Computed values

Calculations on the gas-phase ligand exchange WOCl4 + GeH4 → WH(O)Cl3 + GeH3Cl with ωB97X-D3(BJ) yield a W-Cl distance (reacting bond in the first reactant) of 2.28 Å, a W-Cl Mayer bond order (reacting bond in the first reactant) of 1.10, a Hirshfeld charge on the W in the first reactant of 0.69 e, a Ge-H distance (reacting bond in the second reactant) of 1.53 Å, a Ge-H Mayer bond order (reacting bond in the second reactant) of 0.96 and a Hirshfeld charge on the Ge in the second reactant of 0.24 e.